ZrSn3S8 in P-3m1 by r²SCAN+D3(BJ) -> lattice parameter a 3.661 Å, unit cell dimension c 23.64 Å
Sr4SbTe2Cl in I4/mmm by SevenNet-0 (machine-learned potential) -> bulk modulus B 36 GPa